Simulation summary

| Compound | Symmetry | Method | Onset of direct absorption at 1 per μm [eV] | Calculated onset above band gap [eV] | Onset of direct absorption at 10 per μm [eV] | Direct absorption at 589 nm [per μm] | Efficiency of an ideal solar cell 0.5 μm thick by direct absorption [%] |
|---|---|---|---|---|---|---|---|
| C6H8O4Zn | P-1 | r²SCAN+rVV10 shifted to the HSE06 gap | 7.01 | 0.10 | 7.31 | 0.00 | 0.0 |
| C24H31KN4O16 | #2 | r²SCAN+rVV10 shifted to the HSE06 gap | 3.31 | 0.05 | 3.39 | 0.00 | 2.2 |